Computed values

| Formula | Case | Theory | Remark | Energy relative to the wurtzite phase [meV per formula unit] |
|---|---|---|---|---|
| La-doped layered hexagonal Zn0.67Mg0.33O with charge-compensating cation vacancies (La on 12.5%, vacancies on 6.25% of cation sites), layers held flat | stress-free, one quasi-random Zn23Mg16La6O48 cell | HSE06 on r2SCAN+rVV10 geometries | not checked against measurements | 92.3 |
| layered hexagonal (held flat) AlN with Ca on 6.25% of the cation sites and compensating vacancies on 2.08% of the N sites | stress-free, one quasi-random Al45Ca3N47 cell | r2SCAN | not checked against measurements | 190.6 |
| zinc and germanium co-doped zinc blende GaN, 25 at.% Zn and 25 at.% Ge on the cation sublattice | stress-free, one quasi-random Ga24Zn12Ge12N48 cell | PBEsol | not checked against measurements | -1.0 |
| zinc-blende Al0.67Sc0.33N co-doped with 8.33% Si on the cation sublattice and 8.33% C on the anion sublattice | stress-free, one quasi-random Al28Sc16Si4C4N44 cell | HSE06 on r2SCAN+rVV10 geometries | not checked against measurements | 107.5 |
| rock salt GaN with Mg on 8.33% of the cation sites and Sn on 8.33% of the cation sites | stress-free, one quasi-random Ga40Mg4Sn4N48 cell | HSE06 on r2SCAN+rVV10 geometries | the same calculation in r2SCAN+rVV10 missed its lab check | 775.7 |
| zinc blende GaN with Sr on 4.17% of the cation sites and Si on 4.17% of the cation sites | stress-free, one quasi-random Ga44Sr2Si2N48 cell | HSE06 on r2SCAN+rVV10 geometries | not checked against measurements | 37.4 |
| Ga-doped zinc-blende ZnO (8.33% of cation sites) with 4.17% compensating cation vacancies | stress-free, one quasi-random Zn42Ga4O48 cell | HSE06 on r2SCAN+rVV10 geometries | not checked against measurements | 27.1 |
| beryllium and tin co-doped zinc blende AlN, 8.33 at.% Be and 8.33 at.% Sn on the cation sublattice | stress-free, one quasi-random Al40Be4Sn4N48 cell | r2SCAN | not checked against measurements | 21.6 |
| cubic rocksalt (B1) Al0.75Sc0.25N with zinc and hafnium substituting 2.08% and 2.08% of the cations, respectively | stress-free, one quasi-random Al34Sc12HfZnN48 cell | r2SCAN+rVV10 | this method missed its lab check | 161.0 |
| P-doped layered hexagonal Al0.67Sc0.33N, held flat, with P on 2.08% of anion sites | stress-free, one quasi-random Al32Sc16PN47 cell | r2SCAN+rVV10 | not checked against measurements | 116.0 |
| Dy-doped zinc-blende GaN (4.17% of cations replaced) | stress-free, one quasi-random Ga46Dy2N48 cell | LDA | not checked against measurements | 16.5 |
| ZnO, layered hexagonal, buckling suppressed by constraint, cation-site dopants Li (25%) and Al (25%) | stress-free, one quasi-random Zn24Li12Al12O48 cell | PBEsol | not checked against measurements | 54.5 |
| Ce-substituted ZnO in the rocksalt structure (cation-site occupancy: 4.17% Ce, 4.17% compensating vacancies) | stress-free, one quasi-random Zn44Ce2O48 cell | LDA | the same calculation in r2SCAN+rVV10 missed its lab check | 172.4 |
| calcium and niobium co-doped zinc blende GaN, 16.7 at.% Ca and 8.33 at.% Nb on the cation sublattice | stress-free, one quasi-random Ga36Ca8Nb4N48 cell | r2SCAN+rVV10 | not checked against measurements | 88.8 |
| cubic rocksalt (B1) GaN with strontium and zirconium substituting 4.17% and 4.17% of the cations, respectively | stress-free, one quasi-random Ga44Sr2Zr2N48 cell | LDA | the same calculation in r2SCAN+rVV10 missed its lab check | 736.5 |
| calcium and hafnium co-doped zinc blende Al0.67Sc0.33N, 8.33 at.% Ca and 8.33 at.% Hf on the cation sublattice | stress-free, one quasi-random Al24Sc16Hf4Ca4N48 cell | PBEsol | not checked against measurements | 133.9 |
| Ga-doped zinc-blende Zn0.67Mg0.33O (8.33% of cation sites) with 4.17% compensating cation vacancies | stress-free, one quasi-random Zn26Mg16Ga4O48 cell | r2SCAN+rVV10 | not checked against measurements | 36.2 |
| rock salt Al0.75Sc0.25N with P on 2.08% of the anion sites | stress-free, one quasi-random Al36Sc12PN47 cell | LDA | the same calculation in r2SCAN+rVV10 missed its lab check | 104.8 |
| layered hexagonal GaN alloyed with Fe (4.17% of the cation sublattice), flat layers imposed | stress-free, one quasi-random Ga46Fe2N48 cell | LDA | not checked against measurements | 463.8 |
| cubic rocksalt (B1) AlN with calcium and tin substituting 8.33% and 8.33% of the cations, respectively | stress-free, one quasi-random Al40Ca4Sn4N48 cell | PBEsol | the same calculation in r2SCAN+rVV10 missed its lab check | 250.2 |
| layered hexagonal BeO alloyed with Zn (25% of the cation sublattice), flat layers imposed | stress-free, one quasi-random Be36Zn12O48 cell | r2SCAN | not checked against measurements | 245.2 |
| cubic rocksalt (B1) GaN with beryllium and hafnium substituting 4.17% and 4.17% of the cations, respectively | stress-free, one quasi-random Ga44Be2Hf2N48 cell | LDA | the same calculation in r2SCAN+rVV10 missed its lab check | 790.2 |
| zinc blende phase of Al0.75Sc0.25N with 2.08% of the cations and 2.08% of the N atoms removed to form compensating vacancies | stress-free, one quasi-random Al35Sc12N47 cell | r2SCAN | not checked against measurements | 124.7 |
| AlN, layered hexagonal, buckling suppressed by constraint, cation-site dopants Sr (12.5%) and Si (12.5%) | stress-free, one quasi-random Al36Sr6Si6N48 cell | HSE06 on r2SCAN+rVV10 geometries | not checked against measurements | 344.1 |
| Al0.75Sc0.25N, layered hexagonal, buckling suppressed by constraint, cation-site dopants Mg (8.33%) and Ti (8.33%) | stress-free, one quasi-random Al28Sc12Ti4Mg4N48 cell | r2SCAN+rVV10 | not checked against measurements | 44.3 |
| magnesium and hafnium co-doped zinc blende AlN, 12.5 at.% Mg and 12.5 at.% Hf on the cation sublattice | stress-free, one quasi-random Al36Mg6Hf6N48 cell | HSE06 on r2SCAN+rVV10 geometries | not checked against measurements | 120.9 |
| zb-ZnO with 4.17% S on the anion sublattice | stress-free, Zn48O46S2 cell | r2SCAN | not checked against measurements | 16.7 |
| layered hexagonal ZnS alloyed with Mg (25% of the cation sublattice), flat layers imposed | stress-free, one quasi-random Zn36Mg12S48 cell | HSE06 on r2SCAN+rVV10 geometries | not checked against measurements | 272.1 |
| rs-ZnS with 33.3 cation% Mg | stress-free, one quasi-random Zn32Mg16S48 cell | LDA | the same calculation in r2SCAN+rVV10 missed its lab check | 308.7 |
| nonpolar layered hexagonal AlN in which the layers are held flat and yttrium substitutes for 16.7% of all cations while occupying only alternate basal layers | stress-free, Al40Y8N48 cell | HSE06 on r2SCAN+rVV10 geometries | not checked against measurements | 253.1 |
| zb-Al0.67Sc0.33N with 4.17% P on the anion sublattice | stress-free, one quasi-random Al32Sc16P2N46 cell | LDA | not checked against measurements | 103.7 |
| ZB ZnO:Na (Na on 4.17% of cation sites, compensating V_O on 2.08% of O sites) | stress-free, one quasi-random Zn46Na2O47 cell | HSE06 on r2SCAN+rVV10 geometries | not checked against measurements | 24.9 |